Simulation summary

According to LDA, PtRhRuW (space group Pmmm) has a ΔH_f of -0.20 eV per atom. According to SCAN, AuBiOSe (space group Cmme) has an electronic DOS in a window of about ±0.2 eV centered on the Fermi energy of 0.029 states/eV per atom. At the HSE06 level, Ag2Br2Cl2Hg (space group C2) (shear strain of +1.12% between the [001] and [010] directions) shows a theoretical E_g (direct) of 2.553 eV. According to PBEsol+SOC, AgSSb (space group Pmn21) has an electronic DOS in a window of about ±0.2 eV centered on the Fermi energy of 0.330 states/eV per atom.